Calculated properties

According to r2SCAN+rVV10, the (100) surface of α-Sr2VO4 (I4/mmm) (9.4 Å film) has a density of states N(E) averaged over approximately E_F ± 0.2 eV of 0.148 states/eV per atom, a spin polarization P close to the Fermi level of 94.86 % and a maximum local spin moment of 1.107 μ_B.

At the DFT-HSE06 level, the (100) surface of CdHg2SeTe2 (Cmc21) (20.2 Å film) shows an ionisation energy of 5.60 eV.